First-principles data

TiTaNb2N4(110) slab (P4mm, No. 99), t_film = 4.3 Å
functional: hybrid DFT (HSE06)
remark: doubtful: it includes the strain energy of another functional's geometry
surface energy: 1.35 J/m2

Sr4SbBr5 (C2/m, No. 12)
functional: hybrid DFT (HSE06)
calculated widest gap near the Fermi level: 2.222 eV
calculated gap between filled and empty levels: 2.222 eV

FePt3 (P4/mmm, No. 123), Si incorporated on the Pt sublattice (SiPt) (site 2 of 2), 1 of 24 replaced
functional: DFT (r2SCAN)
density of states within about 0.4 eV of the Fermi level: 0.647 states/eV per atom
net spin moment of the cell: 0.094 μB
largest spin moment on one atom: 3.628 μB

TiCu2Al (Fm-3m, No. 225), Zr incorporated on the Cu sublattice (ZrCu), 1 of 16 replaced
functional: HSE03
density of states within about 0.4 eV of the Fermi level: 0.428 states/eV per atom

La2Ni2Ga (C2/c)
functional: DFT (PBEsol)
elastic Debye temperature: 237.8 K

Rh2Al5 (P63/mmc), Cd substituting for Al (next to 6 Al and 6 Rh), 1 in 20
functional: mBEEF
density of states within about 0.4 eV of the Fermi level: 0.238 states/eV per atom

Cd3Hg2STe4 (P1, No. 1)
functional: DFT (r2SCAN)
volume: 33.1 Å³/atom

ScTiPd6 (P4/mmm, No. 123), neutral Pd on the Ti site (PdTi), pure-element reservoirs, 32-atom supercell
functional: r2SCAN+rVV10
remark: doubtful
defect formation energy: 3.00 eV

Ir3RhAl6 (P3m1), neutral Ir vacancy (site 2 of 3), 30-atom cell, from the pure elements
functional: DFT (PBEsol)
defect formation energy: 1.69 eV

VNbCSn (P-6m2)
functional: HSE12
density of states within about 0.2 eV of the Fermi level: 0.389 states/eV per atom

Al3N2As (P63mc, No. 186), Zn incorporated on the Al sublattice (ZnAl) (next to 4 N), 1 of 24 replaced
functional: DFT (r2SCAN)
density of states within about 0.4 eV of the Fermi level: 0.072 states/eV per atom

In2Au2Sn (P21/m, No. 11)
functional: DFT (PBEsol)
remark: without LO-TO splitting
top optical phonon: 166 cm-1

FeMoCo16 (C2/m)
functional: EAM (force field)
shear modulus (Hill average): 49.10 GPa
Young's modulus (Hill average): 134.1 GPa
highest zone-centre vibration of the computed cell: 306.5 cm⁻¹
energy of mixing from FeCo8 and MoCo8 in the I4/mmm structure: 1.143 meV/atom
Poisson's ratio (Hill average): 0.366
longitudinal speed of sound in a polycrystal: 5.123 km/s

alpha-Al2O3 (R-3c), Au substituting for Al, 1 in 16
functional: DFT (r2SCAN)
substitution energy: 10.93 eV

ScFeGe(100) slab (I4/mmm, No. 139), t_film = 7.8 Å
functional: DFT (PBEsol)
density of states within about 0.2 eV of the Fermi level: 1.015 states/eV per atom
spin polarisation near the Fermi level: -53.29 %
largest spin moment on one atom: 1.591 μB

LaSbO4(001) slab (I41/a, No. 88), t_film = 11.6 Å
functional: hybrid DFT (HSE06)
calculated band gap: 4.60 eV

CaAu2GaGe (P4/nmm), neutral Au-on-Ge antisite, 30-atom cell
functional: DFT (r2SCAN)
density of states within about 0.4 eV of the Fermi level: 0.392 states/eV per atom

Co2Ag3Cu2 (Cm)
functional: DFT (PBEsol)
density of states within about 0.4 eV of the Fermi level: 1.008 states/eV per atom
spin polarisation near the Fermi level: -69.05 %
largest spin moment on one atom: 1.664 μB

CsRbCd2OSe2 (P-1, No. 2)
functional: hybrid DFT (HSE06)
density: 5.037 g/cm³
mean distance to the nearest neighbour: 2.556 Å
lattice constant a: 7.038 Å
lattice constant b: 7.715 Å
lattice constant c: 8.712 Å
mean distance from Cs to its 2 nearest neighbours: 3.183 Å

Cd4ZnTe5 (I-4, No. 82)
functional: DD-PBE0+SOC
calculated widest gap near the Fermi level: 1.319 eV
calculated gap between filled and empty levels: 1.319 eV
experiment: Cd0.8Zn0.2Te (alloy, F-43m): optical gap = 1.57 eV (300 K, transmission cut-on energy, optical transmission)

ZrCd3 (Pm-3m), (111) surface, 10.0 Å film
functional: HSE03
remark: doubtful
density of states within about 0.2 eV of the Fermi level: 0.694 states/eV per atom

TiSb2P2 (Amm2)
functional: DFT (PBEsol)
density: 5.618 g/cm³
mean distance to the nearest neighbour: 2.522 Å
lattice constant a: 3.312 Å
lattice constant b: 11.21 Å
lattice constant c: 5.628 Å
mean distance from P to its 2 nearest neighbours: 2.464 Å

SrRu2O6 (P63/mcm), (10-11) surface, 4.1 Å film
functional: DFT (r2SCAN)
electron affinity: 5.42 eV

Ba4PdCuZn2(11-20) slab (P-6m2, No. 187), t_film = 4.5 Å
functional: DFT (PBEsol)
remark: doubtful
density of states within about 0.2 eV of the Fermi level: 0.848 states/eV per atom

double perovskite Cs2NaInBr6, neutral Cs interstitial (Cs_i), pure-element reservoirs, 30-atom supercell
functional: DFT (r2SCAN)
defect formation energy: 0.06 eV

Ti8Ge4AlSnPb2 (C2/m, No. 12)
functional: BEEF-vdW
calculated band gap: 0.00 eV

TiSn3S8 (P-3m1, No. 164), Br incorporated on the S sublattice (BrS) (site 3 of 4), 1 of 24 replaced
functional: DFT (LDA)
calculated gap between filled and empty levels: 0.000 eV

TiFeIrGa(110) slab (F-43m, No. 216), t_film = 6.3 Å
functional: vdW-DF2
remark: doubtful: it includes the strain energy of another functional's geometry
surface energy: 1.56 J/m2

NaGaO2 (I-42d, No. 122), Li incorporated on the Na sublattice (LiNa), 1 of 8 replaced
functional: hybrid DFT (HSE06)
remark: doubtful: it includes the strain energy of another functional's geometry
substitution energy: -0.26 eV

CoNi4Si10 (C2/m, No. 12), Ge incorporated on the Si sublattice (GeSi) (site 1 of 5), 1 of 30 replaced
functional: r2SCAN+SOC
density of states within about 0.4 eV of the Fermi level: 0.205 states/eV per atom

Ta6C3N (R3, No. 146), B incorporated on the C sublattice (BC) (site 3 of 3), 1 of 12 replaced
functional: OFR2
density of states within about 0.4 eV of the Fermi level: 0.395 states/eV per atom

Mg2Y3Au2AgIn(110) slab (Amm2, No. 38), t_film = 7.7 Å
functional: DFT (PBEsol)
density of states within about 0.2 eV of the Fermi level: 0.797 states/eV per atom